First-principles data

Formula  Space group  Case  experimental value  Method  Remark  Calculated widest gap near the Fermi level [eV]  Calculated gap between filled and empty levels [eV]
Ba2Sc2O5  Pbam  -  -  TASK  -  4.285  4.285
SnHfGe$_{2}$O$_{7}$  C2, #5  Ga incorporated on the Ge sublattice (Ga$_{\mathrm{Ge}}$), 25% Ga-doped  -  r2SCAN+D3(BJ)  -  1.842  0.200
zinc diarsenide  P4$_{3}$2$_{1}$2, #96  Hg incorporated on the Zn sublattice (Hg$_{\mathrm{Zn}}$), 1 of 16 replaced  undoped ZnAs2 (P21/c): band gap 0.9 eV (298 K)  DSH  -  1.558  1.558
LaH$_{2}$Cl  -  2D sheet  -  hybrid DFT (HSE06)  -  3.163  3.163
Cs$_{2}$SrF$_{4}$  I4/mmm, #139  K incorporated on the Cs sublattice (K$_{\mathrm{Cs}}$), 1 of 10 replaced  -  MN12-SX  -  6.936  6.936
enargite (Cu$_{3}$AsS$_{4}$)  -  Ir incorporated on the As sublattice (Ir$_{\mathrm{As}}$), 1 of 4 replaced  undoped Cu3AsS4 (enargite, Pmn21): band gap 1.3 eV  hybrid DFT (HSE06)  doubtful: the cell isn't fully relaxed  1.032  1.032
Cu$_{6}$TaVTe$_{8}$  P-4m2, #115  neutral vacancy on the Te sublattice (v$_{\mathrm{Te}}$) (next to 3 Cu and 1 V), supercell of 32 atoms  -  hybrid DFT (HSE06)  -  1.169  1.169
InGaPSb  I2$_{1}$2$_{1}$2$_{1}$, #24  neutral Ga-on-Sb antisite (Ga$_{\mathrm{Sb}}$), supercell of 32 atoms  -  hybrid DFT (HSE06)  -  0.533  0.000